First-principles data

Within PBEsol ΔSCF on r2SCAN+rVV10 geometries, a surface O atom (bonded to 2 Si, and to Al of the adsorbate; 1.0 Å below the adsorbate-free surface's top heavy atom) beside reacted AlHMe2 (split into C2H6Al (on O) and H (on Si)) on amorphous SiO2 with a surface OH density of 4.1 nm⁻² (surface coverage 0.69 nm⁻²) (remark: its lab check passed, but had no case like this; one small patch, and a learned potential made the glass; the surface is metastable, as it has a lower form; other products may be lower) is found to have an O 1s core-electron binding energy (CEBE) from the adsorbate-free substrate's vacuum level on a scale anchored to one measured line of 539.12 eV and an O 1s binding energy shift relative to the substrate peak of 0.96 eV.